Simulation summary

formula; case; method; remark; result
gaseous BH2(SiMe3); name: (trimethylsilyl)borane; G0W0@ωB97X-D3(BJ)//ωB97X-D3(BJ); not checked against measurements; "binding energy of occupied level 9, counted from the highest, with levels of like energy grouped 22.0 eV; binding energy of occupied level 10, counted from the highest, with levels of like energy grouped 23.0 eV"
gaseous Se(SiH3)Cl; name: chloro(silyl)selenium; G0W0@ωB97X-D3(BJ)//ωB97X-D3(BJ); not checked against measurements; "binding energy of occupied level 9, counted from the highest, with levels of like energy grouped 21.7 eV; binding energy of occupied level 10, counted from the highest, with levels of like energy grouped 26.0 eV"
gaseous C2F5CN; name: pentafluoropropionitrile; G0W0@ωB97X-D3(BJ)//ωB97X-D3(BJ); not checked against measurements; "binding energy of occupied level 9, counted from the highest, with levels of like energy grouped 20.7 eV; binding energy of occupied level 10, counted from the highest, with levels of like energy grouped 21.1 eV; binding energy of occupied level 11, counted from the highest, with levels of like energy grouped 21.8 eV; binding energy of occupied level 12, counted from the highest, with levels of like energy grouped 22.4 eV; binding energy of occupied level 13, counted from the highest, with levels of like energy grouped 24.4 eV; binding energy of occupied level 14, counted from the highest, with levels of like energy grouped 27.1 eV"